formula	space group	functional	calculated energy difference ΔE (absorption onset minus band gap) [eV]	optical absorption edge at 10 μm⁻¹ (direct transitions only) [eV]	α_dir(589 nm) [per μm]	ideal solar conversion efficiency of a 0.5 micron thick PV cell without phonon-assisted absorption [%]
LuSc2N3	P-3m1	r2SCAN shifted to the HSE06 gap	0.96	1.90	17	9.6
AgReF6	R-3, No. 148	r2SCAN shifted to the HSE06 gap	0.11	1.93	9.9	17.2